r2SCAN on HSE06 geometries predicts that an Au_{Si} center in beta-Si3N4 (charge -2, spin 1/2, about C1 symmetry, nucleus: Au with 4 N at 2.04 to 2.16 Å, part of the defect and with the most spin) (remark: transition-metal guests' couplings missed their lab check; the orbital term is left out, and may be large) has an isotropic ¹⁹⁷Au hyperfine coupling a of -31.4 MHz and an axial ¹⁹⁷Au hyperfine coupling b (A∥ = a + 2b) of 22.2 MHz.
r2SCAN on HSE06 geometries predicts that interstitial Au in monoclinic HfO2 [P21/c] (charge 0, spin 1/2, about C1 symmetry, nucleus: Au with 3 O at 2.17 to 2.35 Å and 4 Hf at 2.59 to 2.81 Å, part of the defect and with the most spin) (remark: transition-metal guests' couplings missed their lab check; this charge is never the stable one) has an isotropic ¹⁹⁷Au hyperfine coupling a of 1648 MHz and an axial ¹⁹⁷Au hyperfine coupling b (A∥ = a + 2b) of 3.62 MHz.
PBEsol on HSE06 geometries predicts that an Au_{Zn} center in wurtzite ZnO (charge +2, spin 1/2, about Cs symmetry, nucleus: Au with 5 O at 2.01 to 2.31 Å, part of the defect, 2.31 Å from the atom with the most spin) (remark: transition-metal guests' couplings missed their lab check; the orbital term is left out, and may be large) has an isotropic ¹⁹⁷Au hyperfine coupling a of 15.3 MHz and an axial ¹⁹⁷Au hyperfine coupling b (A∥ = a + 2b) of 7.02 MHz.
PBEsol on HSE06 geometries predicts that an Au_{i} center in α-quartz SiO2 [P3221] (charge +2, spin 1/2, about C2 symmetry, nucleus: Au with 2 O at 2.04 Å, part of the defect and with the most spin) (remark: transition-metal guests' couplings missed their lab check; the orbital term is left out, and may be large) has an isotropic ¹⁹⁷Au hyperfine coupling a of 389 MHz and an axial ¹⁹⁷Au hyperfine coupling b (A∥ = a + 2b) of 19.3 MHz.